{"compound": "monoclinic hafnium oxide", "system": "Hf-site Li, N↑ − N↓ equivalent to 1 μB at q = 0 and 0 μB at q = -1", "method": "DD-r2SCAN", "remark": "the host also self-traps holes; from an extrapolated curve; such barriers missed their lab check, and real ones can be far lower", "ΔE_b for hole capture, q = -1 (classical, from potential energy curves along the configuration coordinate) [eV]": 0.05}
{"compound": "4H-SiC", "space_group": "P63mc", "system": "B on C's site, on the quasi-cubic site of C, net spin 1 μB at charge 0 and 0 μB at charge -1", "method": "HISS", "remark": "such barriers missed their lab check, and real ones can be far lower", "electron capture barrier E_b (classical, CCD, initial charge state q = 0) [eV]": 2.36, "Marcus hole-capture barrier, q = -1 [eV]": 0.06}
{"compound": "beta-silicon nitride", "space_group": "P63/m, No. 176", "system": "Si-site Rh, N↑ − N↓ equivalent to 1 μB at q = -4 and 0 μB at q = -5", "method": "r2SCAN", "remark": "an unsure charge correction; such barriers missed their lab check, and real ones can be far lower", "electron capture barrier E_b (classical, CCD, initial charge state q = -4) [eV]": 0.16, "electron capture barrier from Marcus theory (initial charge state -4) [eV]": 0.15}